DFT results

Calculations on the reaction Ru(EtCp)2 → C14H17Ru* + H* (by C-H scission, and then H2O leaves to the gas; Ru(EtCp)2 = bis(ethylcyclopentadienyl)ruthenium) at a full inhibitor layer of acetic acid (bound by AcOH + OH* → C2H3O2* + H2O; 5.7 per nm²), less one molecule per cell, on wz-CoO(0001) with 5.7 bridging OH nm⁻², as a model of the native oxide on cobalt (supercell area 1.40 nm², p_gas = 10 Pa) with transition-state theory on rev-vdW-DF2//r2SCAN+rVV10 (remark: not checked against measurements; this method nearly closes the oxide's gap; with estimated vibrations) yield an Arrhenius activation energy of the surface reaction starting from the adsorbed state at 250 °C of 1.52 eV, a log10 of the rate constant from the adsorbed state in s⁻¹ at 250 °C of -2.0, a lg(k_rev/s⁻¹), T = 250 °C of 12.1, an Arrhenius activation energy for product desorption into the gas phase at 250 °C of 1.03 eV, a lg(k_des/s⁻¹) for gaseous product desorption, T = 250 °C of 7.3 and a log10 of the probability of reaction per gas-surface collision at 250 °C of -19.9.